[r2SCAN+D3(BJ)-ATM] CaCu2AlS4 (I-42m), Ge_Al, 1 out of 4: density of states N(E) averaged over approximately EF ± 0.4 eV = 0.330 states/eV per atom
[PBEsol] TaV2C2 (R-3m): density of states N(E) averaged over approximately EF ± 0.4 eV = 0.536 states/eV per atom
[PBEsol] niobium digermanide (NbGe2) (P3212), Au_Ge, 1 out of 18: density of states N(E) averaged over approximately EF ± 0.4 eV = 0.346 states/eV per atom
[LAK] Mg2ScZn (F-43m), neutral Sc vacancy, 32-atom cell: density of states N(E) averaged over approximately EF ± 0.4 eV = 0.423 states/eV per atom
[PBEsol] Cr4AlB6 MAB phase, Ge_Al, 1 out of 4: density of states N(E) averaged over approximately EF ± 0.4 eV = 0.545 states/eV per atom
[r2SCAN+rVV10] LaScNi10 (Pmmm), V_Ni⁰ (site 5 of 5), 24-atom simulation cell: density of states N(E) averaged over approximately EF ± 0.4 eV = 0.923 states/eV per atom, spin polarisation in the vicinity of the Fermi level = -51.51 %, net spin magnetisation per cell = 7.152 Bohr magnetons, largest atomic spin magnetic moment = 0.593 Bohr magnetons
[optB88-vdW] Sr2Ni3AuSb4 (C222): density of states N(E) averaged over approximately EF ± 0.4 eV = 0.510 states/eV per atom
[rev-vdW-DF2] La5Ru2Ga (Fmmm), Ca_La (site 1 of 3), 1 out of 20: density of states N(E) averaged over approximately EF ± 0.4 eV = 0.852 states/eV per atom
[PBEsol] Pd2Rh2Ni (Cm): density of states N(E) averaged over approximately EF ± 0.4 eV = 1.680 states/eV per atom, spin polarisation in the vicinity of the Fermi level = -5.46 %, largest atomic spin magnetic moment = 0.412 Bohr magnetons, ΔH_mix relative to Rh4Ni (I4/m) and Pd4Ni (I4/m) = 61.00 meV atom⁻¹
[PBEsol] SrAgCu2Sb2 (P-3m1), K substituting for Sr, 1 in 4: density of states N(E) averaged over approximately EF ± 0.4 eV = 0.390 states/eV per atom
[HLE17] Sc4SnSbTe2 (P2/m), Br_Te (site 1 of 2), 12.5% Br doping: density of states N(E) averaged over approximately EF ± 0.4 eV = 0.576 states/eV per atom
[r2SCAN+rVV10+SOC] CaNiSi2 (C2/c): density of states N(E) averaged over approximately EF ± 0.4 eV = 0.388 states/eV per atom
[BEEF-vdW] Ir3NiSi2 (Pmc21), Ge_Si (next to 9 Ir and 1 Ni), 1 out of 8: density of states N(E) averaged over approximately EF ± 0.4 eV = 0.621 states/eV per atom
[PBEsol] D019 WIr3 (P63/mmc), Ta_W, 25% Ta doping: density of states N(E) averaged over approximately EF ± 0.4 eV = 0.509 states/eV per atom
[HSEsol] Ti6CN (P-31c), N_C⁰, 48-atom simulation cell (remark: doubtful: the average over energy may be far from the value at the Fermi level itself, and can even change the other way): density of states N(E) averaged over approximately EF ± 0.4 eV = 0.530 states/eV per atom
[r²SCAN] Ca2TiPt3Si4 (P-4m2), V_Ca⁰, 30-atom simulation cell: density of states N(E) averaged over approximately EF ± 0.4 eV = 0.498 states/eV per atom
[HSE06] IrCuIn4 (Fmmm), Ag_Cu, 1 out of 4: density of states N(E) averaged over approximately EF ± 0.4 eV = 0.419 states/eV per atom
[HSE06] Nb10Ga6C (P-31m): density of states N(E) averaged over approximately EF ± 0.4 eV = 0.451 states/eV per atom
[PBEsol] Sc4CSb2 (I4/mmm): density of states N(E) averaged over approximately EF ± 0.4 eV = 0.735 states/eV per atom
[HSE12] ZrMn4In (F-43m), Sc substituting for Zr, 1 in 4: density of states N(E) averaged over approximately EF ± 0.4 eV = 0.334 states/eV per atom, spin polarisation in the vicinity of the Fermi level = -24.46 %, net spin magnetisation per cell = 59.89 Bohr magnetons, largest atomic spin magnetic moment = 4.142 Bohr magnetons
[LDA] Sc2CuSe4 (I41/amd), Cl_Se, 1 out of 16: density of states N(E) averaged over approximately EF ± 0.4 eV = 0.434 states/eV per atom
[r²SCAN] SrAu4ZnIn (I-4m2), O_i⁰, 28-atom simulation cell: density of states N(E) averaged over approximately EF ± 0.4 eV = 0.281 states/eV per atom
[HSE06] Si4C3Ge (Pmn21), B_C (site 1 of 3), 1 out of 12: density of states N(E) averaged over approximately EF ± 0.4 eV = 0.060 states/eV per atom
[r²SCAN] Cr3Si (Pm-3n), Co substituting for Cr, 1 in 24: density of states N(E) averaged over approximately EF ± 0.4 eV = 0.733 states/eV per atom